{"formula": "wurtzite CdTe(11-20) slab", "case": "film thickness 6.9 Å", "xc": "SCAN", "remark": "doubtful: it includes the strain energy of another functional's geometry", "specific surface energy [J/m^2]": 0.25}
{"formula": "Nb6AsP5", "sg": "Imm2", "case": "(010) surface, 10.1 Å film", "xc": "GGA-PBEsol", "specific surface energy [J/m^2]": 3.07}
{"formula": "GaAl2B3N3P3(10-10) slab", "sg": "P31m", "case": "film thickness 9.6 Å", "xc": "r²SCAN", "remark": "doubtful: it includes the strain energy of another functional's geometry", "specific surface energy [J/m^2]": 1.40}
{"formula": "ordered NiGe0.5Si0.5(0 1 0) slab", "sg": "P21/m", "case": "film thickness 3.4 Å", "xc": "GGA-PBEsol", "specific surface energy [J/m^2]": 1.72}
{"formula": "intermetallic TaW(1 0 0) slab", "sg": "Cmmm", "case": "film thickness 8.0 Å", "xc": "GGA-PBEsol", "specific surface energy [J/m^2]": 3.70}
{"formula": "ordered InP0.5As0.5(11-20) slab", "sg": "P3m1", "case": "film thickness 10.7 Å", "xc": "PBE+D3(BJ)", "remark": "doubtful: it includes the strain energy of another functional's geometry", "specific surface energy [J/m^2]": 0.63}
{"formula": "Si3C(11-20) slab", "sg": "R3m", "case": "film thickness 16.5 Å", "xc": "Tersoff (force field)", "specific surface energy [J/m^2]": 1.22}
{"formula": "wurtzite CdSe(11-20) slab", "sg": "P63mc", "case": "film thickness 8.6 Å", "xc": "revTPSS", "remark": "doubtful: it includes the strain energy of another functional's geometry", "specific surface energy [J/m^2]": 0.24}
{"formula": "ordered W0.25Mo0.75C(1 0 0) slab", "sg": "Imm2", "case": "film thickness 4.3 Å", "xc": "PET-MAD-S 1.6 (machine-learned potential)", "specific surface energy [J/m^2]": 3.62}
{"formula": "hexagonal Laves phase Cr2Hf(10-10) slab", "case": "film thickness 4.3 Å", "xc": "GGA-PBEsol", "specific surface energy [J/m^2]": 2.89}
{"formula": "In2CS", "sg": "R3m", "case": "(11-20) surface, 7.7 Å film", "xc": "rev-vdW-DF2", "remark": "doubtful: it includes the strain energy of another functional's geometry", "specific surface energy [J/m^2]": 0.91}
{"formula": "CuPt-ordered InGaP2", "sg": "R3m", "case": "(11-20) surface, 8.0 Å film", "xc": "r²SCAN", "specific surface energy [J/m^2]": 0.72}
{"formula": "intermetallic Ti2Ag(0 0 1) slab", "sg": "I4/mmm", "case": "film thickness 5.9 Å", "xc": "PET-OMat-S (machine-learned potential)", "specific surface energy [J/m^2]": 2.51}
{"formula": "InGaO3", "sg": "R-3", "case": "(0001) surface, 14.1 Å film", "xc": "DFT-LDA", "remark": "doubtful: it includes the strain energy of another functional's geometry", "specific surface energy [J/m^2]": 1.37}
{"formula": "nickel aluminum arsenide (Ni2AlAs)", "sg": "Pmn21", "case": "(1 0 0) surface, film thickness 3.5 Å", "xc": "GGA-PBE", "specific surface energy [J/m^2]": 1.33}
{"formula": "RhAl3", "sg": "P-6m2", "case": "(11-20) surface, 8.7 Å film", "xc": "MACE-MPA-0 (machine-learned potential)", "specific surface energy [J/m^2]": 1.34}